Computed values

Task: estimate the PBE+U result for Bi2VO5 in Cmc21.
Answer: atomic volume 16.0 A^3/atom